Simulation summary

β-gallium oxide, pair made of a Li substitutional on Ga and a Sn substitutional on Ga, charge-state-specific ground-state geometry by HSEsol (remark: not checked against measurements) => relaxation volume (charge -1, Fermi level at the valence band top) 8.0 Å³, relaxation volume (charge -1, Fermi level at the conduction band bottom) 0.9 Å³, slope of the formation energy with tensile biaxial strain in the (001) plane (charge -1, Fermi level at the valence band top) -118 meV/%, slope of the formation energy with tensile strain under uniaxial stress along [100] (charge -1, Fermi level at the valence band top) -28 meV/%
In₂O₃ in the amorphous phase, O atom (neighbours In at 2.00 Å (which has 5 O), In at 2.08 Å (6 O), In at 2.11 Å (5 O)), defect-free, melt-quenched sample 7 by r2SCAN ΔSCF (remark: not checked against measurements; a learned potential made the glass) => core-level O 1s binding-energy shift (relative to its element's mean in the defect-free film) -0.54 eV
Si₃N₄/GaN (polar faces), N atom (bonded to 1 Si at 1.94 Å and 3 Ga at 1.98 to 2.12 Å; 1.9 Å from the defect's centre; 0.6 Å into the GaN from the interface at the N face (000-1) of GaN) at a Si dangling bond (backed by three N) (charge +1; 0.6 Å into the amorphous Si3N4 from the interface at the N face (000-1) of GaN) in a stack by r2SCAN ΔSCF on HSE06 geometries (remark: atoms' shifts narrowly missed their lab check; one small model of the interface) => core-level N 1s binding-energy shift (relative to the mean line inside the GaN without the defect) 0.91 eV
amorphous SiO₂ surface with 4.1 OH nm⁻², etch step (*O)2Si(OH)2 + HF(g) + NH3(g) → (*O)SiF(OH)2 + *OH + NH3(g) (HF breaking the Si-O back bond, with NH3 as the proton's relay), four-coordinate silicon site, initial bond distances to oxygen 1.60, 1.63, 1.64 and 1.64 Å, 1.45 nm² cell by r2SCAN+rVV10 (remark: one patch of a glass that a learned potential made; one site of one small amorphous model; the saddle covers only a later part of the step; the surface is metastable, as it has a lower form) => zero-point correction to the activation barrier (from the adsorbed state) 0.00 eV, zero-point correction to the transition-state energy (relative to the separated reactants) 0.16 eV